Crystal	Symmetry	Functional	Result
CeCdBi2	I4/mmm	r²SCAN+rVV10	Ce local moment 1.12 Bohr magnetons
RbBiIn2Br6	R3	r²SCAN + SOC	hole-band spin splitting 48 meV; spin-splitting energy ΔE (CB) 100 meV; spin-splitting coefficient αCB 0.40 eV Å